CdZnTe2 [P-4m2] | r2SCAN | volumetric mass density 5.66 g/cc | energy relative to the most stable decomposition products 13 meV/atom | energy of cohesion 2.33 eV atom⁻¹
tetragonal NbSiO₄ [I4₁/amd] | r2SCAN | volumetric mass density 4.80 g/cc | energy relative to the most stable decomposition products 100 meV/atom | energy of cohesion 6.55 eV atom⁻¹
tetragonal MgVMnH₆ [P4/nmm] | r2SCAN | volumetric mass density 3.70 g/cc | energy relative to the most stable decomposition products 67 meV/atom | energy of cohesion 2.78 eV atom⁻¹ | electronic density of states at the Fermi level N(E_F) 0.29 per eV per atom
orthorhombic caesium triiodide (CsI₃) [Cmcm] | PBE | volumetric mass density 3.33 g/cc | energy relative to the most stable decomposition products 20 meV/atom | energy of cohesion 1.99 eV atom⁻¹ [measured: CsI3 (Pnma): density 4.47 g/cm³]